hybrid DFT (HSE06) predicts that post-perovskite PtCaO3 has a theoretical band gap of 3.17 eV.
DFT (r2SCAN) predicts that the (132) surface plane of Ru3V2Si in Cmmm, No. 65 has a work function of 4.68 eV.
DFT (r2SCAN) predicts that the (101) surface plane of Hg3TeSe2 in Cc, No. 9 has a surface energy of 0.18 J/m2.
DFT (r2SCAN) gives the (001) surface plane of indium monoxide in Pbca, No. 61 an ionization energy of 5.82 eV.
r2SCAN+rVV10 gives HgAl4P4Se in R3m a bulk modulus of 84 GPa.
DFT (r2SCAN) gives the (112) surface plane of Sn16Cd7Be8CaP32 in P-4, No. 81 (remark: may be polar) a surface energy of 0.83 J/m2.
DFT (r2SCAN) predicts that NbZr3N4 in Pm-3m, No. 221 has an elongation of the equilibrium shape of 1, a flatness of the equilibrium shape of 1, a mean surface energy of the equilibrium shape of 1.611 J/m² and a formation energy of a 5 nm particle of -1.550 eV per atom.
DFT (r2SCAN) predicts that Os3CeB2 in P6/mmm, No. 191 has a bulk modulus of 276 GPa.
DFT (r2SCAN) gives the (101) surface of Ti6N5 in C2/m a surface energy of 1.68 J/m2.
r2SCAN+rVV10 predicts that the (20-1) surface plane of Hg2I3Br in Cm, No. 8 has a surface energy of 0.23 J/m2.
DFT (r2SCAN) predicts that the (001) surface plane of Sn6Co4Sm in I-42m, No. 121 (remark: on (001), with the saddle 0.22 eV below the gas) has a barrier to splitting gaseous H2O in r2SCAN of 0.00 eV.
r2SCAN+rVV10 gives CuC2N3H2 in P-1, No. 2 a shear modulus of 13 GPa and a Young's modulus of 34 GPa.
r2SCAN+rVV10 gives BiHg2Ca in I4/mmm, No. 139 a volume of 26.1 Å³/atom.
DD-RSH-CAM with spin-orbit coupling gives VBa4N4 in P-1, No. 2 a theoretical band gap of 0.34 eV.
DFT (r2SCAN) gives Fe7Sc3B2 in R-3m, No. 166 a volume of 12.7 Å³/atom.
hybrid DFT (HSE06) predicts that Cs2ZnZrSe4 in Fddd has a theoretical band gap of 3.43 eV.